Within SevenNet-l3i5+D3(BJ) (machine-learned potential), Hf3SnO8 (space group I-42m, No. 121) is found to have a volume per atom of 11.3 A^3/atom.